Within r2SCAN molecular dynamics, one impact of a neutral 25 eV Cl atom on free monolayer of h-BN (incident along the normal, on a line that passes 0.71 Å from B at the top and 0.73 Å from N at the top, slab at 0 K) (remark: not checked against measurements; one trajectory, not a mean) is found to have an energy along the normal that the reflected Cl lacks to escape of 0.14 eV and a lateral kinetic energy of the reflected Cl (as it comes clear) of 0.05 eV.